PbSi3C3Sn in #156, uniaxial strain ∥ [11-20]: +3% by rev-vdW-DF2 (remark: doubtful: the cells may differ in a second way, such as a distortion that only some of them made, so their differences needn't come from the stated change) → density of states within about 0.4 eV of the Fermi energy 0.207 states/eV per atom, energy relative to the unstrained structure 7.747 meV/atom
barium zirconium telluride (BaZrTe3) in #194 by DFT-PBE → formation energy per atom -1.18 eV atom⁻¹